Simulation summary

GdZn (space group No. 221), (110) face
functional: r2SCAN
remark: on (110), with the saddle 0.53 eV below the gas
barrier to splitting gaseous H2O in r2SCAN: 0.00 eV

Mg2Ru5B4 (space group Pbam), (100) surface
functional: r2SCAN
remark: on (100), with the saddle 0.49 eV below the gas
barrier to splitting gaseous H2O in r2SCAN: 0.00 eV